6-layer WS₂ film with layer sequence AbA CaC AbA BcB AbA BcB, sites labeled bottom to top, uppercase for anions and lowercase for cations
functional: r2SCAN+rVV10
remark: not checked against measurements
difference in mean electrostatic potential at the atomic sites (layer 2 minus layer 1, counted from the bottom): 60.2 mV
sheet density of electrons donated by layer 1 to layer 2 above: -1.72 ×10¹² cm⁻²
difference in mean electrostatic potential at the atomic sites (layer 3 minus layer 2, counted from the bottom): -54.4 mV
sheet density of electrons donated by layer 2 to layer 3 above: 1.71 ×10¹² cm⁻²
difference in mean electrostatic potential at the atomic sites (layer 4 minus layer 3, counted from the bottom): -54.6 mV
sheet density of electrons donated by layer 3 to layer 4 above: 1.71 ×10¹² cm⁻²

4-layer GaS with stacking sequence AbbA-BccB-CaaC-BccB, sites labeled bottom to top, uppercase for anions and lowercase for cations
functional: rev-vdW-DF2
remark: not checked against measurements
difference in mean electrostatic potential at the atomic sites (layer 2 minus layer 1, counted from the bottom): -8.5 mV
difference in mean electrostatic potential at the atomic sites (layer 3 minus layer 2, counted from the bottom): -17.1 mV
difference in mean electrostatic potential at the atomic sites (layer 4 minus layer 3, counted from the bottom): 8.4 mV

MoSe₂, 5 layers, stacking sequence AbA/BcB/CaC/AbA/CaC, sites labeled bottom to top, uppercase for anions and lowercase for cations
functional: rev-vdW-DF2 with spin-orbit coupling
remark: not checked against measurements
difference in mean electrostatic potential at the atomic sites (layer 2 minus layer 1, counted from the bottom): -43.6 mV
difference in mean electrostatic potential at the atomic sites (layer 3 minus layer 2, counted from the bottom): -54.7 mV
difference in mean electrostatic potential at the atomic sites (layer 4 minus layer 3, counted from the bottom): -52.0 mV
difference in mean electrostatic potential at the atomic sites (layer 5 minus layer 4, counted from the bottom): 40.8 mV

6-layer MoS₂ (stacking AbA, CaC, AbA, BcB, CaC, AbA), sites labeled bottom to top, uppercase for anions and lowercase for cations
functional: optB86b-vdW
remark: not checked against measurements
difference in mean electrostatic potential at the atomic sites (layer 2 minus layer 1, counted from the bottom): 65.3 mV
difference in mean electrostatic potential at the atomic sites (layer 3 minus layer 2, counted from the bottom): -58.1 mV
difference in mean electrostatic potential at the atomic sites (layer 4 minus layer 3, counted from the bottom): -59.4 mV
difference in mean electrostatic potential at the atomic sites (layer 5 minus layer 4, counted from the bottom): -59.6 mV
difference in mean electrostatic potential at the atomic sites (layer 6 minus layer 5, counted from the bottom): -66.5 mV